4H-SiC, Mo-on-C substitution, 4H polytype, hexagonal (h) C site, charge +2, Mo relaxed off the site, like an interstitial beside a vacancy
functional: PBEsol
remark: from a small supercell, whose images affect the defect strongly
interatomic distance between Mo and the closest of the silicon atoms neighboring it or its unrelaxed position: 2.20 Å
Mo–Si bond-stretching force constant (closest Si atom among the neighbours of Mo and of its original site): 19.2 eV/Å²
molybdenum–carbon separation (2 closest C atoms neighbouring Mo or its initial position): 2.22 Å
k_stretch(Mo–C) for the 2 nearest C neighbouring Mo or its starting site: 9.9 eV/Å²
interatomic distance from Mo to each of its 2nd to 3rd nearest Si among the neighbours of Mo and of its original site: 2.33 Å
k_stretch(Mo–Si) for the 2nd–3rd nearest Si neighbouring Mo or its starting site: 11.4 eV/Å²

Ca5Au2 in C2/c, r2SCAN structure, axes b < c < a
functional: r2SCAN + SOC + Boltzmann transport with a constant mean free path
remark: not checked against measurements
Δρ_⊥/ρ_0 (orbital, averaged over three axes, Bλ = 100 T·nm): 3.8 %
Δρ_⊥/ρ_0 (orbital, averaged over three axes, Bλ = 1000 T·nm): 84 %
longitudinal orbital magnetoresistance Δρ/ρ at Bℓ = 100 T nm, averaged over three axes: 2.3 %
longitudinal orbital magnetoresistance Δρ/ρ at Bℓ = 1000 T nm, averaged over three axes: 43 %